the reactant complex of the gas-phase protolysis Ta(CH3)2(OH)Cl2 + H2O → Ta(CH3)(OH)2Cl2 + CH4, singlet
functional: ωB97X-D3(BJ)
entropy change from the isolated reactants at 298 K and 1 bar: -144.6 J/(mol K)
Hirshfeld charge of the first reactant fragment: -0.18 e

gaseous AlCl3(PMe3), name: trichloro(trimethylphosphine)aluminium
functional: CCSD(T)//ωB97X-D3(BJ)
remark: not checked against measurements; the ion is at best metastable; a dipole-bound anion wouldn't show in this basis
adiabatic EA (anion relaxes to weakly associated fragments): 0.07 eV

amorphous SiO2 bearing F, in a rearranged configuration, one impact of a neutral 25 eV H atom, perpendicular impact on a slab at 0 K, lateral offsets of 0.56 Å from F lying 1.4 Å below the uppermost host atom and 0.92 Å from Si lying 2.3 Å below it, depth negative above that atom
functional: r2SCAN molecular dynamics
remark: one trajectory, not a mean; a learned potential made the glass
E_k(slab) after 0.1 fs: 0.00 eV
E_k(slab) after 1 fs: 0.00 eV
E_k(slab) after 2 fs: 0.00 eV
E_k(slab) after 2.9 fs: 0.00 eV
E_k(slab) after 3.9 fs: 0.16 eV
E_k(slab) after 5.1 fs: 0.93 eV

single sodium adatom on the clean tantalum-terminated (0001) surface of θ-TaN
functional: r2SCAN+rVV10
remark: this method missed its lab check on metal adatoms; the program warned about an electronic state; the slab's magnetism may be an artefact
adsorption energy referenced to the isolated gas-phase atom (negative if bound): -2.586 eV

Ru(CH2CHCHCH2)(CO)3(ads) → Ru(CH2CHCHCH2)(CO)2(ads) + CO(ads) on O-covered Ru(0001), initial O coverage 10.1 atoms nm⁻², supercell area of 1.59 nm²
functional: harmonic transition-state theory on RPBE//rev-vdW-DF2
remark: the barrier may be too high, as the path starts above the reactants' lowest state; the saddle has no imaginary mode on a rigid slab; may be too fast, as any rise to the separated fragments isn't counted
log10 of the reactive uptake coefficient at 300 °C, excluding site blocking by the layer: -20.9

In-Zn-O in the amorphous phase (In:Zn at. ratio 1:5), O atom (bonded to 1 In and 3 Zn at 1.93 to 2.23 Å), undefected host, quenched structure no. 4
functional: LAK on r2SCAN geometries
remark: such values missed their lab check; a learned potential made the glass; the sign means little, as η is near 1
nuclear quadrupole coupling constant C_Q of ¹⁷O: 2.30 MHz

monoclinic hafnium oxide, nitrogen interstitial defect next to a zirconium atom occupying a hafnium lattice site, charge 0, spin 1/2, about C1 symmetry, nucleus: O with 1 N at 1.38 Å, 2 Hf at 2.16 to 2.22 Å and 1 Zr at 2.32 Å, 1.38 Å from the atom with the most spin
functional: PBEsol on HSE06 geometries
remark: this charge is never the stable one
Fermi contact hyperfine coupling a_iso of ¹⁷O: -9.50 MHz
electron–nuclear dipolar coupling constant T for ¹⁷O (A∥ = A_iso + 2T): -36.6 MHz
oxygen-17 quadrupole coupling constant (QCC): -8.84 MHz
atomic spin population (Voronoi partitioning): 0.205 electrons

w-aluminum nitride, silicon atom occupying an aluminum lattice site next to an oxygen atom occupying a nitrogen lattice site, charge +1, spin 1/2, about Cs symmetry, nucleus: N with 1 Si at 1.78 Å and 3 Al at 1.91 to 1.95 Å, 1.78 Å from the atom with the most spin
functional: DD-PBE0 on HSE06 geometries
remark: this charge is never the stable one
isotropic hyperfine parameter A_iso of ¹⁴N: 28.9 MHz
¹⁴N anisotropic hyperfine constant b (A∥ = a + 2b): 3.69 MHz
¹⁴N nuclear quadrupole coupling constant: 0.96 MHz
atomic spin population (Voronoi partitioning): 0.079 electrons